Calculations on the reaction [C5H9O2]* + Ru(tmm)(CO)3 → [C5H9O2]Ru(tmm)(CO)2* + CO (Ru(tmm)(CO)3 = tricarbonyl(trimethylenemethane)ruthenium) at a full inhibitor layer of pivalic acid (bound by tBuCOOH + OH* → C5H9O2* + H2O; 2.8 per nm²), less one molecule per cell, on amorphous SiO₂ surface with an OH density of 4.1 nm⁻² (1.45 nm² cell) with optB88-vdW//r2SCAN+rVV10 (remark: not checked against measurements; an unconfirmed saddle; one patch of a glass that a learned potential made; the slab has a lower form) yield a ΔE_TS (vs. separated reactants) of 0.79 eV and a transition-state energy relative to the adsorbed state of 1.76 eV.